Q: What does DFT (r2SCAN) give for W₂Y₂Si₂C in C2/m?
A: The reflectivity (450 nm) is 46 %, the reflectivity (550 nm) is 47 %, the reflectivity (633 nm) is 47 % and the reflectivity (650 nm) is 47 %.

Q: What does hybrid DFT (HSE06) give for CaBa₂S₃ in P3̄m1?
A: The calculated energy gap is 3.0 eV.